First-principles data

## tetragonal LaSi₂NbO₈ (I4̄m2, tetragonal)
SevenNet-0 (machine-learned potential) results
mean atomic volume: 12.2 A^3/atom

## trigonal Ga₂BSbAs₂(112̄0) (P3m1, trigonal), 5.8-Å-thick slab
PBEsol results
remark: doubtful
work function: 4.95 eV

## rhombohedral SnGe₄STe₄ (R3m, rhombohedral)
PBEsol results
heat of formation: -0.16 eV atom⁻¹

## rhombohedral Pd₃Ni₄ (R3̄m, rhombohedral), Pd-site Li (next to 3 Ni and 9 Pd), with 16.7% lithium
PBE results
a-axis length: 2.643 Å
lattice parameter c: 44.50 Å
average distance from the impurity site to the 12 nearest atoms: 2.635 Å
ΔV/V (per-atom volumes): -1.538 %

## monoclinic CoNiAl₂ (P2₁, monoclinic)
PBEsol results
density of electronic states g(E) within roughly 0.4 eV on either side of the Fermi level: 0.698 states/eV per atom

## h-ScN(112̄0) (P6₃/mmc, hexagonal), 5.5-Å-thick slab
HSE03 results
VBM depth below vacuum: 3.57 eV

## NbSe2 (R-3m), sheet, 1 layer
LDA results
heat of formation: -0.78 eV atom⁻¹

## orthorhombic SrPtIn₂(001) (Cmcm, orthorhombic), 8.0-Å-thick slab
PBEsol results
work function: 3.50 eV

## WC-type MoN(112̄0), 4.3-Å-thick slab
PBEsol results
remark: doubtful: it includes the strain energy of another functional's geometry
specific surface energy: 2.48 J m-2

## BN, sheet
RPBE results
conduction band minimum below the vacuum level: 1.17 eV

## hexagonal Sb₂InP₃ (P6̄m2, hexagonal)
PBEsol results
mean atomic volume: 25.8 A^3/atom

## monoclinic GeSi₄ (Cm, monoclinic), Si-site Al (site 1 of 8), site fraction 1/24
vdW-DF-cx results
remark: doubtful: it includes the strain energy of another functional's geometry
substitution energy: 0.69 eV

## rhombohedral In₂GaAl₂N₅ (R3m, rhombohedral), In-site Mg (site 2 of 2), site fraction 1/6
PBE results
remark: doubtful: it includes the strain energy of another functional's geometry
substitution energy: -0.51 eV

## cubic Laves phase TaCr₂
PBE results
a-axis length: 6.929 Å
measured: a = 6.985 Å (C15)

## hexagonal RbZnCl₃ (P6₃/mmc, hexagonal)
PBEsol results
elastic stiffness constant C11: 33.87 GPa
elastic stiffness constant C12: 12.01 GPa
elastic stiffness constant C13: 6.87 GPa
elastic stiffness constant C33: 54.14 GPa
elastic stiffness constant C44: -0.74 GPa
highest Γ-point phonon frequency of the simulation cell: 272.3 cm-1

## rhombohedral Ge₃Si(112̄0) (R3m, rhombohedral), 9.9-Å-thick slab passivated with hydrogen
PET-OMat-S (machine-learned potential) results
surface energy γ relative to the bulk crystal and gas-phase H₂: 0.203 J m-2